crystal & space group & case & method & remark & result \\
\hline
an extra Ni atom in silicon-rich hydrogenated amorphous silicon nitride (SiN:H) with 13% H & - & charge 0, mean over cells & r2SCAN+rVV10 on r2SCAN geometries & not checked against measurements; the glass is a bond-switching model & diffusion barrier for 10 Å of travel starting at the global-minimum site 2.14 eV \\
rutile tin dioxide & P42/mnm, #136 & aluminum substitutional on tin, spin state with total moment 2 μB for defect charge +1 and 1 μB for defect charge 0 & HSE06 + one-dimensional multiphonon theory & from an extrapolated curve; such values missed their lab check badly, and real capture can be far faster & direct multiphonon hole capture cross-section at 300 K, charge state 0 3e-17 cm²; direct multiphonon hole capture cross-section at 150 K, charge state 0 1.8e-18 cm²; direct multiphonon hole capture cross-section at 450 K, charge state 0 1.1e-16 cm²; hole trapping coefficient at 300 K via direct multiphonon emission, trap charge state 0 prior to capture 3e-10 cm³/s; thermal activation energy of σp near 300 K, hole capture by the defect in charge state 0 0.09 eV \\
4H-silicon carbide & - & titanium substitutional on silicon complexed with a hydrogen interstitial defect, 4H polytype, charge 0, spin 1/2, on the quasi-cubic site of Si, about Cs symmetry, nucleus: Si with 4 C at 1.88 to 1.91 Å, 3.39 Å from the atom with the most spin & PBEsol on HSE06 geometries & this charge is never the stable one & local spin population from Voronoi analysis 0.023 electrons \\
amorphous In-Ga oxide (In:Ga = 1:2) & - & In atom (bonded to 5 O; to 6 O without the defect; 2.72 Å from the defect) at an O vacancy (charge 0; the missing O was bonded to 1 In and 3 Ga; nearest metals Ga at 1.6 Å, Ga at 1.7 Å, Ga at 2.3 Å, In at 2.7 Å and Ga at 3.2 Å) & LAK on r2SCAN geometries & such values missed their lab check, which had only other elements; a learned potential made the glass & indium-115 quadrupolar coupling C_Q 247 MHz \\